When β-quartz SiO$_{2}$ is calculated with PW91, the energy relative to the C2221 phase is 10.09 meV/atom.

When orthorhombic BaTiO$_{3}$ is calculated with rigid-ion Morse (force field) (remark: doubtful), the energy relative to the C2221 phase is -29.95 meV/atom.

We ran AM05 on Y$_{3}$TaO$_{7}$ in Cmme, orthorhombic (remark: doubtful: it includes the strain energy of another functional's geometry) and found that its energy relative to the C2221 phase is 246.8 meV/atom.

When rutile SnO$_{2}$ is calculated with RPBE+D3, the energy relative to the C2221 phase is -377.4 meV/atom.